When a single Ru adatom on Cu(100) with a quarter monolayer of C is calculated with r2SCAN+rVV10 (remark: the added element's arrangement is assumed), the nearest-neighbour distance to C at the saddle point for the most facile hop is 1.87 Å, the elevation above the unadsorbed surface's outermost atom at the activated state of the easiest hop is 1.35 Å, the atoms-in-molecules (AIM) charge at the saddle point of the minimum-barrier hop is 0.44 e and the unsigned Hirshfeld spin moment of the adatom in the transition state for the easiest hop is 0.62 μB.

We ran r2SCAN-D4//ωB97X-D3(BJ) on the gas-phase dissociation GaMe2(NMe2) → GaMe2 + NMe2 (remark: not checked against measurements) and found that its ΔE_diss(0 K) is 3.18 eV.